Computed values

| Crystal | Case | Method | Remark | Infrared intensity (per cell, field normal to the surface) [km/mol] |
|---|---|---|---|---|
| (101) surface of α-cristobalite SiO2 with 4.9 Q³ silanols/nm² | band of the O-H stretch of hydrogen-bonded OH bonded to Si (one mode per cell) at the reacting site after the step O-HfI3* + NH3 → O-HfI2(NH2)* + HI (earlier: HfI4 binds at O-H and loses I as HI), cell area 1.6 nm² | PBEsol | not checked against measurements; another conformer than in r2SCAN+rVV10; the product may have lower forms | 420 |